Simulation summary

V₄Ca₃Sr₃O₁₄ (Cmmm) by GGA-PBEsol => mean atomic volume 11.6 Å³/atom
FeMn₃ (P6₃/mmc), (101̄1)-oriented surface, t_film = 11.5 Å by LDA => DOS within ~0.2 eV of EF 1.355 states/eV per atom
ordered Cd₀.₄Zn₀.₆O (R3̄m), In_Cd, substitution level 1/8 by vdW-DF2 (remark: doubtful: it includes the strain energy of another functional's geometry) => substitution energy E_sub -0.44 eV
SnCd₂GeP₄ (I4̄), Bi_Sn, substitution level 1/4 by MVS (remark: doubtful) => M_tot per cell 0.161 μ_B, highest spin moment of any atom 0.010 μ_B
La2IrRh2Hg (C2/m) by r2SCAN+SOC => DOS within ~0.4 eV of EF 0.646 states/eV per atom
Pt₃Ni₂Pd₄ (Fmm2) by EAM (force field) => transverse elastic wave velocity in the polycrystal 2.069 km/s, Debye temperature derived from elastic moduli 289.1 K
FeCo6Ga5 (Cmmm) by r²SCAN => DOS within ~0.4 eV of EF 0.510 states/eV per atom, spin polarisation near the Fermi level 0.20 %, highest spin moment of any atom 3.025 μ_B
MnSc₃C₃ (Cmcm), (0 0 1)-oriented surface, t_film = 7.0 Å by r²SCAN => DOS within ~0.2 eV of EF 0.520 states/eV per atom
CuPt₂ (P6₃/mmc), (0001)-oriented surface, t_film = 6.6 Å by HSE06 => theoretical bandgap 0.00 eV
Ge₂Sb₄S₃Te₅ (Cm) by HSE06 => theoretical energy separation between the highest filled and lowest empty states 0.091 eV
Ga₂In₂SSe₃ (P1), V_Ga× (site 3 of 4), pure-element reservoirs, 32-atom supercell by r2SCAN+D3(BJ) (remark: doubtful) => formation enthalpy 2.47 eV
VTaCSi (P-3m1), N substituting for C (next to 6 V), 1 in 8 by rMS-RPBEl => substitution energy E_sub -0.53 eV
RhAsS (P2₁3), (0 0 1)-oriented surface, t_film = 8.6 Å by r2SCAN+D3(BJ) => theoretical direct gap Eg,dir 0.428 eV
AuKC₂ (P4₂/mmc) by r²SCAN (remark: doubtful) => harmonic mean of the directional hole effective masses 0.667 mₑ
AlSc₅Mg₄ (P4/mmm), (1 1 0)-oriented surface, t_film = 5.0 Å by GGA-PBEsol => DOS within ~0.2 eV of EF 1.501 states/eV per atom
In₃La₅O (Fmmm), Fe_In (9-fold site), substitution level 1/12 by r2SCAN+rVV10 => substitution energy E_sub 3.08 eV
InAgAuCa (F4̄3m), (1 1 0)-oriented surface, t_film = 4.9 Å by r²SCAN => surface formation energy 0.66 J/m²
Al₂Y₄La (R3̄m) by HSE06 => DOS within ~0.2 eV of EF 0.650 states/eV per atom
Tl6AsPO8 (P3) by B3LYP => theoretical bandgap 3.97 eV
InSn5 (Cmmm), (010) surface, 7.2 Å film by HSE06 (remark: doubtful: it includes the strain energy of another functional's geometry) => surface formation energy 0.47 J/m²
Al₁₂V (Im3̄), (0 0 1)-oriented surface, t_film = 3.8 Å by r2SCAN+rVV10 => magnetization M 0.29 Bohr magnetons per atom
LiCsTeBr₆ (P312) by BLYP+D3(BJ) => formation energy from the elements -1.37 eV/atom
Mo₄W₄Nb₃Ta₃ (Cmmm) by r2SCAN+SOC => DOS within ~0.4 eV of EF 0.614 states/eV per atom
LaRhGa (P4/nmm), (100) surface, 6.4 Å film by GGA-PBEsol => surface formation energy 1.11 J/m²
ordered ZnGa₁.₅Al₁.₅ (Immm) by vdW-DF3-opt2 (remark: doubtful) => DOS within ~0.2 eV of EF 0.326 states/eV per atom
KRhTe2 (P-3m1), (10-10) surface, 7.1 Å film by PBEsol+DMFT => maximum dynamically screened moment of a d shell in the paramagnetic state 0.079 μ_B, maximum short-time (τ = 0) d-shell moment 1.153 μ_B
hexagonal tantalum diboride by r²SCAN => a 3.089 angstrom, unit-cell parameter c 3.309 angstrom [experimental value: a = 3.09, c = 3.24 Å (C32)]
r-boron nitride, Hᵢ×, in the boron-rich limit, using a cell of 64 atoms by SevenNet-0 (machine-learned potential) (remark: doubtful: it includes the strain energy of another functional's geometry) => formation enthalpy 0.89 eV
Hf₃C (P6₃22) by SevenNet-l3i5 (machine-learned potential) => G_Hill 39.15 GPa, polycrystalline Young's modulus (Hill) 104.7 GPa, elastic constant C11 153.2 GPa, elastic constant C12 78.76 GPa, elastic constant C13 86.09 GPa, elastic constant C33 157.2 GPa
InAg₂Y₅ (I4/mcm), Oᵢ×, 32-site supercell by r²SCAN => maximum host-atom displacement Δr_max 0.062 angstrom
CrMnF₅ (C2/c), Cd_Cr, 25% Cd doping by r²SCAN => M_tot per cell 28 μ_B, highest spin moment of any atom 4.215 μ_B
A15 Ta3Au (Pm-3n), Ru substituting for Au, 1 in 8 by HSE06 => DOS within ~0.4 eV of EF 0.827 states/eV per atom